Calculated properties

With DFT-r2SCAN, we obtain for SrZnOS in Pnma an elastic stiffness constant C44 of 42.9 GPa, an elastic stiffness constant C55 of 28.6 GPa and an elastic stiffness constant C66 of 20.2 GPa.